Simulation summary

HISS predicts that AuCu2Sn4 (C2/m, No. 12) has an atomic volume of 20.9 Å^3/atom. PET-MAD-S 1.6 (machine-learned potential) predicts that NbAu6Ag (C2/m, No. 12) (ε_[001] = -3.6%, uniaxial) has an atomic volume of 17.5 Å^3/atom. PET-OMat-S (machine-learned potential) predicts that Ti5Zn2 (C2/m, No. 12) has an atomic volume of 16.3 Å^3/atom. MACE-MPA-0 (machine-learned potential) gives Re4Fe2PtNi3 (P4mm) an atomic volume of 13.1 Å^3/atom. rev-vdW-DF2 gives KCl2 (C2/m, No. 12) an atomic volume of 31.2 Å^3/atom. r2SCAN predicts that Mn5In (Cmmm, No. 65) (ε_[010] = +2%, uniaxial) (remark: doubtful: it relaxed to a cell whose proportions differ from the given one's by over 8%) has an atomic volume of 16.2 Å^3/atom. PBEsol predicts that Mg2Zn3S5 (Imm2, No. 44) has an atomic volume of 20.5 Å^3/atom. PBEsol gives Sn9Ge3Si8 (C2, No. 5) (ε_[001] = +1%, uniaxial) an atomic volume of 26.6 Å^3/atom.